Calculated properties

When a C–Ge defect pair (C$_{i}$–Ge$_{Si}$) in diamond cubic silicon (charge +1, spin 1/2, about Cs symmetry, nucleus: Si with 1 C at 1.85 Å and 3 Si at 2.34 to 2.45 Å, 1.85 Å from the atom with the most spin) is calculated with HSE06 hybrid DFT (remark: sensitive to the k-mesh; rough, as it's sensitive to the k-mesh; the isotropic part lacks core polarization), the principal ²⁹Si hyperfine value (smallest in size) is 31.1 MHz, the principal ²⁹Si hyperfine value (middle in size) is 31.1 MHz and the principal ²⁹Si hyperfine value (largest in size) is 32.6 MHz. When a C–B defect pair (C$_{i}$–B$_{C}$) in 4H-silicon carbide (space group P6$_{3}$mc) (4H polytype, charge 0, spin 1/2, on the quasi-cubic site of C, about Cs symmetry, nucleus: Si with 4 C at 1.91 to 1.94 Å, 2.49 Å from the atom with the most spin) is calculated with HSE06 hybrid DFT (remark: this charge is never the stable one; the isotropic part lacks core polarization), the principal ²⁹Si hyperfine value (smallest in size) is 4.37 MHz, the principal ²⁹Si hyperfine value (middle in size) is 12.8 MHz and the principal ²⁹Si hyperfine value (largest in size) is 12.9 MHz. We ran HSE06 hybrid DFT on substitutional C on the Si site (C$_{Si}$) in alpha-quartz silica (charge -1, spin 1/2, about C1 symmetry, nucleus: Si with 4 O at 1.60 to 1.63 Å, 2.9 Å from the atom with the most spin) (remark: this charge is never the stable one; the isotropic part lacks core polarization) and found that its principal ²⁹Si hyperfine value (smallest in size) is -56.3 MHz, its principal ²⁹Si hyperfine value (middle in size) is -56.4 MHz and its principal ²⁹Si hyperfine value (largest in size) is -68.4 MHz.